Formula & Space group & System & Theory & Remark & Result \\
\hline
SnHgAu₂Te₄ & #121 & under an applied pressure of 1 GPa & PET-OMAD-S (machine-learned potential) & - & cell volume per atom 32 Å³/atom \\
lithium peroxide (LiO) & P4$_{2}$/mmc & in the AgO lattice & DFT (LDA) & - & softest optical mode frequency at q = 0 (negative if unstable) -127.8 cm-1 \\
ordered Hf$_{0.25}$Zr$_{0.25}$Ti$_{0.5}$O$_{2}$ & Cm & under uniaxial strain of -1% in the [010] direction & DFT-PBEsol & - & softest optical mode frequency at q = 0 (negative if unstable) 95.57 cm-1; average high-frequency dielectric constant 4.892; n$_{∞}$ (orientational average) 2.212 \\
ordered InP$_{0.5}$Sb$_{0.5}$ & R3m & in the In$_{2}$PAs lattice & DFT-PBE & doubtful: differences from other cells or methods may come from unequal k-meshes, smearings or other settings; without LO-TO splitting & ω$_{max}$(Γ) 320 cm-1 \\